DFT results

orthorhombic KScTi₂O₆ (Amm2) | GGA-PBE | average electron effective mass: 5.13 m0
tetragonal SrPbTi₂O₆ (P4/mmm), at 12 GPa | r²SCAN (remark: doubtful) | average electron effective mass: 0.64 m0
K2CdF2Cl2 (P4/mmm) | LDA | average electron effective mass: 0.42 m0
orthorhombic BaMgTe₂O₇ (Ama2), +3% uniaxial strain along [100], other dimensions held | LAK | average electron effective mass: 1.01 m0
GaAl5As6 (Cm) | GLLB-SC (remark: doubtful) | average electron effective mass: 0.33 m0
orthorhombic Al₄P₃As (Amm2), +2.4% uniaxial strain along [010], other dimensions held | r²SCAN (remark: doubtful) | average electron effective mass: 0.31 m0
tetragonal YSiGeNbS₈ (I4̄m2) | r²SCAN (remark: doubtful) | average electron effective mass: 0.32 m0
tetragonal BiOI | LDA | average electron effective mass: 0.26 m0
tetragonal ZrTiO₄ (P4̄m2) | GGA-PBEsol (remark: doubtful) | average electron effective mass: 0.99 m0
AlB3As4 (P-6m2) | LDA | average electron effective mass: 0.31 m0
orthorhombic Mg₃Zn₅O₈ (Imm2), -0.75% biaxial strain in the (010) plane | GGA-PBE | average electron effective mass: 0.25 m0
orthorhombic PbHg₂SeTe₂ (Imm2) | GGA-PBEsol | average electron effective mass: 0.19 m0
monoclinic ScGaAl₂N₄ (Cm), -3% uniaxial strain along [010] | GGA-PBE | average electron effective mass: 0.28 m0
triclinic Hf₄SO₇ (P1) | LDA (remark: doubtful) | average electron effective mass: 2.42 m0
hexagonal LiO (P6₃/mmc), +1.5% biaxial strain in the (0001) plane, other dimensions held | r²SCAN | average electron effective mass: 0.89 m0
Mo3WS8 (Pmm2), -1.6% biaxial strain in the (010) plane | GFN1-xTB (tight binding) (remark: doubtful: it relaxed to a cell whose proportions differ from the given one's by over 8%) | average electron effective mass: 0.93 m0
tetragonal BaSr₂Sn₃O₉ (P4/mmm), +0.8% biaxial strain in the (001) plane | GGA-PBEsol | average electron effective mass: 0.18 m0
rutile SnO2 (P42/mnm) | GGA-PBEsol | average electron effective mass: 0.18 m0 [lab value: electron mass = 0.3 m_e (density-of-states)]
rhombohedral Y₂Sc₄InN₇ (R3m), +3% biaxial strain in the (11-20) plane | GGA-PBE (remark: doubtful: the gap is so narrow that the bands may be inverted) | average electron effective mass: 0.30 m0
baddeleyite-type TaNO, -0.75% uniaxial strain along [100] | LDA | average electron effective mass: 0.72 m0
rutile GeO2 (P42/mnm), -3% biaxial strain in the (001) plane | RPBE | average electron effective mass: 0.18 m0
WMoSe₄, 2D sheet | GFN1-xTB (tight binding) | average electron effective mass: 0.58 m0
rhombohedral CaZnO₂ (R3m), R3m order with 38% unlike pairs | r²SCAN | average electron effective mass: 0.41 m0
trigonal Ga₅InN₆ (P3m1), +0.5% biaxial strain in the (0001) plane | r²SCAN+rVV10 | average electron effective mass: 0.16 m0